At the rev-vdW-DF2 level, HCOOH adsorbed on Ru(0001) precovered with 1.9 chd per nm² (1.59 nm² cell, chd: 1,3-cyclohexadiene) (remark: this method missed its lab check on clean surfaces; the clean surface's cell may differ in width) shows a change in adsorption energy from the clean surface (positive if weaker) of 0.06 eV.